Simulation summary

At the r2SCAN level, chalcopyrite magnesium silicon arsenide shows a Frohlich binding (hole) of 10 meV and a Frohlich binding (electron) of 10 meV.
According to HSE06, Rb8Fe2O7 (space group P21/c) has an electronic permittivity of 2.97, a refractive index of 1.72, a birefringence of 0.014, a reflectance below the gap of 0.070 and an electronic polarisability of 34.7 Å³ per formula unit.
At the HSE06 with spin–orbit coupling level, holes in AgIO4 (space group I41/a) shows a Seebeck coefficient at 600 K (doping 1e+18 per cm³) of 800 μV/K, a Seebeck coefficient at 600 K (doping 1e+19 per cm³) of 602 μV/K, a Seebeck coefficient at 600 K (doping 1e+20 per cm³) of 404 μV/K and a Seebeck coefficient at 600 K (doping 1e+21 per cm³) of 206 μV/K.
According to PBEsol with spin–orbit coupling, Zr5ZnSb3 (space group P63/mcm) has a plasma energy of 2.5 eV, a root mean square Fermi speed of 0.31 ×10⁶ m/s, a states of both spins at Fermi level of 0.47 per eV per atom, an electron phonon coupling lambda of 0.27, a transport electron phonon coupling of 0.28 and a phonon energy below which half of the transport coupling lies of 18 meV.
At the HSE06 with spin–orbit coupling level, free holes in Mg2 O4 Zr1 (space group C2/m, monoclinic) shows a Seebeck coefficient at 900 K (doping 1e+18 per cm³) of 817 μV/K, a Seebeck coefficient at 900 K (doping 1e+19 per cm³) of 619 μV/K, a Seebeck coefficient at 900 K (doping 1e+20 per cm³) of 423 μV/K and a Seebeck coefficient at 900 K (doping 1e+21 per cm³) of 244 μV/K.
According to r2SCAN+U, Ca2MnGeO6 (space group P21/c) (at 300 K) has a lattice thermal conductivity within one 100 nm grain (a) of 5.2 W/(m K), a lattice thermal conductivity within one 100 nm grain (b) of 5.2 W/(m K) and a lattice thermal conductivity within one 100 nm grain (c) of 5.5 W/(m K).
According to r2SCAN+rVV10, δ-germanium disulphide (at 300 K) has a lattice thermal conductivity (a) of 1.7 W/(m K), a lattice thermal conductivity (b) of 1.7 W/(m K) and a lattice thermal conductivity (c) of 2.3 W/(m K).
At the r2SCAN level, Ga1 K1 O12 P4 (space group C2/m, monoclinic) shows a strongest infrared line of 966 cm-1, a strongest infrared line's intensity of 2401 km/mol, a total infrared intensity of 12380 km/mol and a highest polar longitudinal frequency of 1333 cm-1.
At the r2SCAN level, Cu2HgSnTeS3 (space group Cm) shows a rms displacement at 298 K (Cu, a) of 0.139 Å, a rms displacement at 298 K (Cu, b) of 0.137 Å, a rms displacement at 298 K (Cu, c) of 0.140 Å, a rms displacement at 298 K (Hg, a) of 0.143 Å, a rms displacement at 298 K (Hg, b) of 0.169 Å and a rms displacement at 298 K (Hg, c) of 0.139 Å.
At the r2SCAN level, W2C (space group Pbcn) shows a mean linear thermal expansion (1000 K) of 6.2 ppm/K and a mean linear thermal expansion (1300 K) of 6.3 ppm/K.
At the r2SCAN level, F6 Ru1 Sr1 (space group P1̄, triclinic) shows a highest phonon frequency of 673 cm-1, a highest longitudinal phonon frequency at gamma of 672 cm-1, a mean phonon frequency of 278 cm-1, a Debye temperature of the mean phonon frequency of 533 K, a widest phonon gap of 149 cm-1 and a zero point energy of 51.7 meV/atom.
According to r2SCAN, F7 K1 Pd1 Zr1 (space group Pnna, orthorhombic) has a vibrational free energy (50 K) of 46 meV/atom, a vibrational free energy (100 K) of 43 meV/atom, a vibrational free energy (200 K) of 28 meV/atom, a vibrational free energy (298 K) of 4 meV/atom, a vibrational free energy (600 K) of -110 meV/atom and a vibrational free energy (1000 K) of -318 meV/atom.
At the r2SCAN level, Ru5 Si3 (space group Pbam, orthorhombic) shows a phonon energy below which half of the resistivity at 77 K lies of 12 meV.
At the r2SCAN+rVV10 level, Bi3 In5 (space group I4/mcm, tetragonal) shows a mean phonon frequency (In) of 64 cm-1 and a mean phonon frequency (Bi) of 52 cm-1.
According to r2SCAN with spin–orbit coupling, free holes in Ag2 Hg1 O4 Si1 (space group Fmm2, orthorhombic) (remark: The undoped crystal's own electrons and holes change the coefficient by 10 μV/K or more up to 10²⁰ per cm³ at 300 K, up to 10²¹ at 600 K and up to 10²¹ at 900 K, and the second set's often at heavier doping and lower temperature too. Those values, of which some even have their sign reversed, hang on the gap, and on giving electrons and holes the same relaxation time. r2SCAN usually makes a gap too narrow. HSE06 gives these bands a gap of 1.09 eV) has a Seebeck coefficient at 600 K (doping 1e+18 per cm³) of -84 μV/K, a Seebeck coefficient at 600 K (doping 1e+19 per cm³) of -77 μV/K, a Seebeck coefficient at 600 K (doping 1e+20 per cm³) of 25 μV/K and a Seebeck coefficient at 600 K (doping 1e+21 per cm³) of 166 μV/K.
According to r2SCAN+U, Ba2 Ni1 O6 Pt1 (space group P3̄m1, trigonal) (remark: has imaginary modes) has a most imaginary phonon frequency of -30 cm-1 and a highest phonon frequency of 635 cm-1.
At the r2SCAN level, InAl2F9 (space group P321) shows an electronic permittivity of 2.02, an ionic permittivity of 3.03, a refractive index of 1.42, a birefringence of 0.016, a reflectance below the gap of 0.030 and an electronic polarisability of 8.89 Å³ per formula unit.
According to r2SCAN, Sc2Zr8O19 (space group P-4m2) has a refractive indices for light polarised (across c) of 2.270 and a refractive indices for light polarised (along c) of 2.175.
At the r2SCAN+rVV10 level, Sn1 Sr4 Te5 (space group I4/mmm, tetragonal) shows a volume of 36.1 Å³ per atom.
At the HSE06 level, the inner-shell 3d5/2 electrons of Se atoms in Ag3 N1 O3 Se1 (space group R3c, rhombohedral) shows a binding energy from the valence band top of 57.30 eV.
At the r2SCAN+U level, Ag3 Mn1 O8 P2 (space group P1̄, triclinic) (remark: without LO-TO splitting) shows a top optical phonon of 1087 cm⁻¹.
According to r2SCAN+rVV10, AuPClF3 (space group Pnma) has a mean on site force constant (Au) of 174 N/m, a mean on site force constant (P) of 749 N/m, a mean on site force constant (Cl) of 83 N/m and a mean on site force constant (F) of 247 N/m.
According to r2SCAN with spin–orbit coupling, electrons in A-type Pr2O3 (space group P-3m1) has a Seebeck coefficient at 900 K (doping 1e+18 per cm³) of -692 μV/K, a Seebeck coefficient at 900 K (doping 1e+19 per cm³) of -494 μV/K, a Seebeck coefficient at 900 K (doping 1e+20 per cm³) of -301 μV/K and a Seebeck coefficient at 900 K (doping 1e+21 per cm³) of -146 μV/K.
According to r2SCAN+rVV10, S1 Se1 Sr2 (space group R3̄m, rhombohedral) has a rms displacement at 298 K (Sr, c) of 0.093 Å, a rms displacement at 298 K (Sr, perpendicular to c) of 0.093 Å, a rms displacement at 298 K (Se, c) of 0.092 Å, a rms displacement at 298 K (Se, perpendicular to c) of 0.093 Å, a rms displacement at 298 K (S, c) of 0.094 Å and a rms displacement at 298 K (S, perpendicular to c) of 0.094 Å.
According to HSE06 with spin–orbit coupling, conduction-band electrons in O1 Se1 Zn2 (space group I4̄2d, tetragonal) has a Seebeck coefficient at 900 K (doping 1e+18 per cm³) of -403 μV/K, a Seebeck coefficient at 900 K (doping 1e+19 per cm³) of -213 μV/K and a Seebeck coefficient at 900 K (doping 1e+20 per cm³) of -74 μV/K.
At the r2SCAN level, Ag1 Cu4 Ho1 (space group F4̄3m, cubic) shows a resistivity at 300 K of 28.0 μΩ cm.
According to r2SCAN, Sc2TiO5 (space group Pnma) has a rms displacement along one axis at 298 K (Sc) of 0.087 Å, a rms displacement along one axis at 298 K (Ti) of 0.069 Å and a rms displacement along one axis at 298 K (O) of 0.092 Å.
According to r2SCAN, hexagonal yttrium trihydroxide (space group P6₃/m, hexagonal) has a strongest infrared line of 171 cm-1, a strongest infrared line's intensity of 1373 km/mol, a total infrared intensity of 3121 km/mol and a highest polar longitudinal frequency of 3803 cm-1.
According to r2SCAN, Ga2 Zr1 (space group Cmmm, orthorhombic) has a highest phonon energy of 32 meV.
According to r2SCAN+rVV10 and HSE06, C₁₀H₁₀Br₄MnN₂ (space group C2/c, monoclinic) has an electronic permittivity of 3.49, an ionic permittivity of 2.84, a refractive index of 1.87, a birefringence of 0.246, a reflectance below the gap of 0.092 and an electronic polarisability of 35.8 Å³ per formula unit.
At the HSE06 level, conduction-band electrons in Bi2 I1 Nd1 O4 (space group P4/mmm, tetragonal) shows a Seebeck coefficient at 900 K (doping 1e+18 per cm³) of -467 μV/K, a Seebeck coefficient at 900 K (doping 1e+19 per cm³) of -273 μV/K and a Seebeck coefficient at 900 K (doping 1e+20 per cm³) of -109 μV/K.
According to r2SCAN with spin–orbit coupling, Ag1 Cd1 Cu1 Se4 Sn1 (space group I4̄, tetragonal) (remark: The undoped crystal's own electrons and holes change the coefficient by 10 μV/K or more up to 10¹⁹ per cm³ at 300 K, up to 10²⁰ at 600 K and up to 10²⁰ at 900 K, and the second set's often at heavier doping and lower temperature too. Those values, of which some even have their sign reversed, hang on the gap, and on giving electrons and holes the same relaxation time. r2SCAN usually makes a gap too narrow. HSE06 gives these bands a gap of 0.56 eV) has a undoped Seebeck coefficient (300 K) of -74 μV/K, a undoped Seebeck coefficient (600 K) of -63 μV/K and a undoped Seebeck coefficient (900 K) of -63 μV/K.